DFT results

crystal; symmetry; case; functional; remark; formation energy [eV/atom]
InAgS₂O₈; C2/m; -; MS2; doubtful: it includes the strain energy of another functional's geometry; -1.23
PbCa₂Br₆; P-31m; -; GGA-PBEsol; -; -1.79
Ti2WNi; P4/mmm; -; GGA-PBEsol; -; -0.22
Sn₆Au₂NiPd; P2₁/c; -; N12; doubtful: it includes the strain energy of another functional's geometry; -0.25
Nb2Ni; I4/mcm; -; LDA; doubtful: it includes the strain energy of another functional's geometry; -0.16
ZrNb2N; P4/nmm; -; r2SCAN+SOC; -; -0.93
PtSn₂Hf₂Se₁₀; Cm; 2D slab, layer number N = 1; rev-vdW-DF2; doubtful: it includes the strain energy of another functional's geometry; -0.64
Ga₃InTe₂Se₂; Cm; 2D slab, layer number N = 1; SevenNet-l3i5+D3(BJ) (machine-learned potential); -; -0.32